DFT results

At the r2SCAN meta-GGA level, Mo at the Nb position in Ca$_{2}$LaNbO$_{6}$ [No. 7] (1 in 4) (remark: doubtful) shows a maximum spin magnetic moment on a single atom of 0.577 μ_B.